DFT results

## Cs$_2$AgBiF$_6$ (space group Fm-3m)
SCAN results
calculated lowest direct band-gap energy E$_{dir}$: 3.720 eV

## Hf$_2$ZrSSe$_5$ (space group P3m1)
PBE results
calculated lowest direct band-gap energy E$_{dir}$: 0.883 eV

## ordered TiGa$_{0.5}$Al$_{0.5}$ (space group Pmmm)
PET-OMAD-S (machine-learned potential) results
formation enthalpy: -0.5 eV atom⁻¹

## Al$_2$NP (space group P3m1), +2.4% axial strain in the [1-100] direction
PET-OMAD-S (machine-learned potential) results
lowest Γ-point phonon frequency excluding acoustic modes (imaginary reported as negative): 144.6 cm⁻¹

## ordered In$_{0.5}$Ga$_{0.5}$As (space group P3m1)
PBEsol results
lowest Γ-point phonon frequency excluding acoustic modes (imaginary reported as negative): 43.70 cm⁻¹

## TiW (space group Pm-3m), (001)-plane biaxial strain: +0.5%
PBEsol results
DOS near E$_F$ (about ±0.2 eV): 1.623 states/eV per atom
average band velocity magnitude at E$_F$: 4.568 10⁵ m/s
total energy per atom referenced to zero strain: 0.605 meV atom⁻¹
average in-plane stress (tensile positive): 1.091 GPa

## ordered PbZr$_{0.5}$Ti$_{0.5}$O$_3$ (space group I4mm), (001)-plane biaxial strain: -2%
PBEsol results
cell volume per atom: 13 A^3/atom

## Nb$_3$WSi$_8$ (space group Immm), constrained to the Mo$_3$WSi$_8$ lattice
r2SCAN results
calculated bandgap energy: 0.0 eV

## Mg$_2$ZnO$_3$ (space group P-6m2), (0001)-plane biaxial strain: +1%
r2SCAN results
m$_e$*: 0.33 m₀

## Na2CuP (space group Cmcm)
PBEsol results
m$_e$*: 0.24 m₀

## MnCoPd$_3$Fe$_3$ (space group Pmm2)
SevenNet-l3i5 (machine-learned potential) results
cell volume per atom: 14 A^3/atom

## ordered Zr$_{0.5}$Ti$_{0.5}$Ge (space group Pmmn)
PBEsol results
cell volume per atom: 17 A^3/atom

## ordered InSe$_{0.75}$S$_{0.25}$ (space group R3m), external pressure of 4 GPa
r²SCAN+D3(BJ) results
calculated lowest direct band-gap energy E$_{dir}$: 0.885 eV

## Ta$_4$CN$_3$ (space group P-3m1)
LDA results
DOS near E$_F$ (about ±0.2 eV): 0.310 states/eV per atom

## Ti$_2$CS$_2$ (space group I4/mmm), constrained to the Hf$_2$CS$_2$ lattice
rVV10 results
DOS near E$_F$ (about ±0.2 eV): 0.581 states/eV per atom

## Y2O3 (space group P-421c), +2.4% biaxial strain in the (110) plane
r2SCAN results
total energy per atom referenced to zero strain: 7.461 meV atom⁻¹
average in-plane stress (tensile positive): 2.988 GPa

## Heusler LuCu2In (space group Fm-3m)
SevenNet-0 (machine-learned potential) results
formation enthalpy: -0.3 eV atom⁻¹

## hexagonal close-packed Nb
LDA results
DOS near E$_F$ (about ±0.2 eV): 1.316 states/eV per atom

## rock-salt VC
PET-OMAD-S (machine-learned potential) results
remark: without LO-TO splitting
highest Γ-point phonon frequency: 574 cm⁻¹

## MgCdZnTe$_3$ (space group P3m1), (0001)-plane biaxial strain: +0.5%
PBE results
a-axis lattice constant: 4.566 Å
unit-cell edge length c: 11.16 Å
calculated density: 4.820 g/cm^3
average distance from each atom to its closest neighbor: 2.763 Å
smallest first-neighbour distance of magnesium: 2.803 Å
longest center-to-vertex distance in the Mg coordination polyhedron: 2.814 Å

## WMo$_2$N$_3$ (space group C2/m)
MACE-MPA-0 (machine-learned potential) results
remark: without LO-TO splitting
highest Γ-point phonon frequency: 633 cm⁻¹

## Sn$_5$C$_3$Ge$_2$ (space group R3m)
PBE results
cell volume per atom: 21 A^3/atom

## HfNbN$_2$ (space group Imma)
r2SCAN results
formation enthalpy: -1.6 eV atom⁻¹

## CSi$_2$N$_4$ (space group P2$_1$/m)
PBEsol results
remark: doubtful
m$_e$*: 0.71 m₀